Q: What does r²SCAN+rVV10 give for LiNbRb₂Se₄ in Fddd?
A: The Nb–Se nearest-neighbor distance is 2.40 Å, the Li–Se nearest-neighbor distance is 2.51 Å and the Rb–Se nearest-neighbor distance is 3.58 Å.

Q: What does DFT-r2SCAN give for K₂C₃O₃N₃H in Cmcm?
A: The H quadrupolar coupling constant C_Q (absolute value) is 0.206 MHz and the highest zero-field quadrupole resonance frequency of the H nuclei is 0.164 MHz.

Q: What does DFT-r2SCAN give for ScHfCu2Ge2 in P3m1?
A: The Cu–Ge nearest-neighbor distance is 2.44 Å, the Hf–Cu nearest-neighbor distance is 2.69 Å and the Sc–Cu nearest-neighbor distance is 2.73 Å.

Q: What does DFT-r2SCAN give for Ca₂Si₃Zn₆ in P6̄2m?
A: The D(E_F) is 0.19 per eV per atom.